Computed values

formula	symmetry	system	theory	remark	vacuum work function [eV]
YSc2Te4	-	(001) film, about 13 Å thick (on the ordered crystal's own axes), with S for the outermost Te	r2SCAN	-	4.34
Sc5ZrRh6	Cmmm	(010) surface, 20.2 Å film	r2SCAN+rVV10	-	4.04
YZr2Ga	-	(110) film, about 8 Å thick (on the ordered crystal's own axes), with Ti for the outermost Zr	PBEsol	-	3.35
Mn3Cr2V4(10-11) surface	P-3m1	12.6 Å thin film	HSEsol	-	3.86
PtRhGe(110) surface	F-43m	4.1 Å thin film	MS-PBEl	-	4.99
AlPtLa2(11-20) surface	R3m	13.6 Å thin film	HSE06	-	3.25
Co6Hf2B	-	(111) film, film thickness ~9 Å, plane indexed on the ordered lattice, Ni replacing the outermost Co atoms	HSE06	doubtful	4.61
RhNiCuZn	F-43m	(110) surface, 8.2 Å film	r2SCAN	-	4.79
Pt4GaSn	P4/mmm	(101) surface, 13.7 Å film	HSE03	-	4.54
Al4NiRh2(0001) surface	R-3m	20.0 Å thin film	HISS	-	4.37
Rh5Cr(10-10) surface	P-62m	4.0 Å thin film	r2SCAN+rVV10	-	4.34
Ni3Nb	-	(001) film, ~14 Å thick, outermost Nb replaced by Sn	HSE06	-	4.60